First-principles data

face-centered cubic Rh, (3 1 1) face, 9.1 Å film by BLYP => near-Fermi-level density of states (DOS, window half-width ≈ 0.2 eV) 1.768 states/eV per atom
AlNbHfC in P-3m1, (10-10) face, 5.5 Å film by r2SCAN meta-GGA => near-Fermi-level density of states (DOS, window half-width ≈ 0.2 eV) 0.653 states/eV per atom
CdSnTe2 in R-3m by optB88-vdW => near-Fermi-level density of states (DOS, window half-width ≈ 0.2 eV) 0.271 states/eV per atom, average Fermi velocity 6.410 10⁵ m/s
Ru2ZnSi in P4/mmm, (110) surface, 4.1 Å film by WC => near-Fermi-level density of states (DOS, window half-width ≈ 0.2 eV) 1.361 states/eV per atom
RuCo6 in C2/m, (001) surface, 11.0 Å film by GGA-PBEsol => near-Fermi-level density of states (DOS, window half-width ≈ 0.2 eV) 1.452 states/eV per atom, spin polarization around the Fermi energy -34.61 %, maximum local spin moment 1.818 μB
PtTiSe3Te in Cm, atomically thin sheet, 4 layers by optB86b-vdW => near-Fermi-level density of states (DOS, window half-width ≈ 0.2 eV) 0.270 states/eV per atom
NiCoGeSi in P21/m, (0 0 1) face, 11.7 Å film by r2SCAN meta-GGA => near-Fermi-level density of states (DOS, window half-width ≈ 0.2 eV) 0.431 states/eV per atom
NiCoAs2 in Pnnm, (0 0 1) face, 12.7 Å film by GGA-PBE => near-Fermi-level density of states (DOS, window half-width ≈ 0.2 eV) 0.655 states/eV per atom
VTa2C3 in C2/c, (0 1 0) face, 9.3 Å film by GGA-PBEsol => near-Fermi-level density of states (DOS, window half-width ≈ 0.2 eV) 0.427 states/eV per atom
manganosite (MnO), (1 1 0) face, 9.4 Å film by GGA-PBE (remark: not the ground state) => near-Fermi-level density of states (DOS, window half-width ≈ 0.2 eV) 0.573 states/eV per atom, spin polarization around the Fermi energy 19.39 %, maximum local spin moment 4.357 μB
NiGe, (100) thin film, about 8 Å thick by rVV10 => near-Fermi-level density of states (DOS, window half-width ≈ 0.2 eV) 0.556 states/eV per atom
rock-salt VC in Fm-3m, (001) surface, 14.4 Å film by GGA-PBEsol => near-Fermi-level density of states (DOS, window half-width ≈ 0.2 eV) 0.571 states/eV per atom
Al2In2Sr in Imm2, (1 0 0) face, 4.7 Å film by r²SCAN+rVV10 => near-Fermi-level density of states (DOS, window half-width ≈ 0.2 eV) 0.596 states/eV per atom
CrP in P63/mmc, (11-20) face, 9.1 Å film by DFT-LDA (remark: doubtful) => near-Fermi-level density of states (DOS, window half-width ≈ 0.2 eV) 0.868 states/eV per atom
NbP in P-6m2, (11-20) face, 8.2 Å film by PBEsol+SOC => near-Fermi-level density of states (DOS, window half-width ≈ 0.2 eV) 0.540 states/eV per atom
TiHfS2Se2 in P2/m, atomically thin sheet, 3 layers by GGA-PBEsol (remark: doubtful) => near-Fermi-level density of states (DOS, window half-width ≈ 0.2 eV) 0.120 states/eV per atom